Computed values

According to DFT (LDA), K₂CdSiTe₄ in Fmm2 (remark: doubtful: it includes the strain energy of another functional's geometry) has an energy measured from that of the I4̄2m ordering with an unlike-pair fraction of 100% of 25.84 meV atom⁻¹.